Calculated properties

cobalt triphosphide skutterudite by r2SCAN -> density 4.44 g/cc, formation energy with respect to competing phases -122 meV atom⁻¹, E$_{coh}$ 4.23 eV atom⁻¹ [measured: density = 4.41 g/cm³ (skutterudite, 298 K, X-ray density)]